When Mg2Si2SbP3 (C2) is calculated with DFT-r2SCAN, the enthalpy of formation is -0.4 eV/atom.
We ran DFT-r2SCAN on Ag<sub>2</sub>CaMg<sub>4</sub> (P4<sub>2</sub>/mnm, no. 136) and found that its λ⟨ω²⟩ (r2SCAN, with any SOC correction) is 85 meV² and its α²F-weighted log-average phonon energy from r2SCAN, including any correction for SOC is 12.1 meV.
When alpha-stannous tungstate (temperature: 900, carriers: electrons, doping: 19) is calculated with AMSET, without screening, in r²SCAN with spin-orbit coupling, the μ<sub>e</sub> (AMSET, 900 K) is 1 cm2/V·s, the AMSET-predicted Seebeck coefficient α at 900 K for 10¹⁹ cm⁻³ electron doping is -513 μV/K and the peak n-type thermoelectric power factor S²σ at 900 K from AMSET is 3.0 μW/(cm K²).
When the (113) surface of MgRu4Si3 (P4/mmm) is calculated with DFT-r2SCAN, the surface energy is 2.1 J m⁻².
When AlGeTe (R-3m, no. 166) is calculated with ensemble Monte Carlo (on r²SCAN's valleys corrected by HSE06), the electron drift velocity v<sub>d</sub> at E = 20 kV/cm is 0.793 10⁷ cm/s.
We ran DFT-r2SCAN on GdPd (Cmcm, no. 63) (remark: the magnetic order is undecided) and found that its net spin moment is 3.7 μ_B/atom.
When CFN<sub>2</sub>Tb (Cmcm, no. 63) is calculated with DFT-r2SCAN, the cell volume per atom is 12 Å³ per atom.
When Sc4RuAl3 (P4/mmm) is calculated with DFT-r2SCAN, the λ⟨ω²⟩ (r2SCAN, with any SOC correction) is 113 meV² and the α²F-weighted log-average phonon energy from r2SCAN, including any correction for SOC is 21.9 meV.
When SrInBi (Pnma) is calculated with DFT-r2SCAN, the theoretical density is 6.42 g/cm^3, the signed distance to the hull of all other phases (positive above) is 9 meV per atom, the cohesive energy is 2.88 eV/atom and the density of states at the Fermi energy is 0.16 per eV per atom.
When CdCu<sub>2</sub>S<sub>2</sub>SnTe<sub>2</sub> (C2, no. 5) (gap: own, wavelength: 365, period: 100, width: 30, height: 150) is calculated with Meep, on r²SCAN+rVV10, the polarization extinction ratio (PER) of the wire grid at 365 nm is 18.3 dB and the optical transmission through the wire-grid polarizer (WGP) at 365 nm is 72 %.
When CuMn<sub>2</sub>O<sub>8</sub>P<sub>2</sub> (P-1, no. 2) is calculated with r²SCAN+U, the calculated minimum vertical gap between the valence and conduction bands is 1.10 eV.
When potassium metathioborate (KBS<sub>2</sub>) (R-3c, no. 167) is calculated with DFT-r2SCAN, the theoretical density is 1.90 g/cm^3, the signed distance to the hull of all other phases (positive above) is -51 meV per atom and the cohesive energy is 4.26 eV/atom.
We ran a thermal average over PBEsol's bands (fitted to HSE06's) on BeCdSe<sub>2</sub> (Pna2<sub>1</sub>, no. 33) and found that its electron conductivity effective mass (HSE06) is 0.202 mₑ.
We ran DFT-HSE06 on CaNbO<sub>4</sub> (P-1, no. 2) and found that its cell volume per atom is 14 Å³ per atom.
When InLa<sub>2</sub>Te (Cmcm, no. 63) (temperature: 300) is calculated with Boltzmann equation in PET-MAD, on a structure that the potential relaxed and DFT didn't (remark: without scattering by electrons; metallic, and in good metals electrons carry most of the heat; the lattice part leaves out scattering by electrons, so may be too high), the bb component of the lattice thermal conductivity tensor at 300 K (BTE with MLIP force constants) is 3.07 W/(m K) and the c-axis phonon thermal conductivity κ<sub>ph</sub> at T = 300 K (Boltzmann transport equation, MLFF) is 8.42 W/(m K).
When ScHf5Si4 (P4/m) is calculated with DFT-r2SCAN, the net spin moment is 0.1 μ_B/atom.
We ran DFT-r2SCAN on Cu<sub>9</sub>Ge<sub>4</sub>Sr (I4/mcm, no. 140) and found that its incompressibility is 119 GPa.
In experiments on MgGeP2 (sphalerite, F-43m), the band gap is 2.0 eV and the density is 2.92 g/cm³ (298 K, X-ray). When chalcopyrite magnesium germanium diphosphide is calculated with r²SCANh, the calculated minimum vertical gap between the valence and conduction bands is 2.18 eV, the calculated band gap including spin-orbit coupling is 2.18 eV, the theoretical density is 3.01 g/cm^3 and the signed distance to the hull of all other phases (positive above) is 3 meV per atom.
When a (1 1 2) slab of As<sub>2</sub>NiU (P4/nmm, no. 129) is calculated with DFT-r2SCAN, the work function φ is 4.0 eV.
When calcium pyrovanadate (Ca<sub>2</sub>V<sub>2</sub>O<sub>7</sub>) (C2/m, no. 12) is calculated with DFT-r2SCAN, the incompressibility is 79 GPa.
When Gd3YV4O16 (C222) is calculated with DFT-r2SCAN (remark: the magnetic order is undecided), the net spin moment is 0.3 μ_B/atom.
When andalusite (Al<sub>2</sub>O<sub>5</sub>Si) is calculated with DFT-HSE06, the net spin moment is 0.0 μ_B/atom.
When Ti4Mn3Rh (Pmmm) is calculated with r²SCAN, from the optical spectrum, the plasma frequency ω<sub>p</sub> of the free electrons is 4.34 eV.
When LiRh<sub>2</sub>Sb (Fm-3m, no. 225) is calculated with r²SCAN+rVV10, the modulus of rigidity (G) is 62 GPa and the modulus of elasticity is 166 GPa.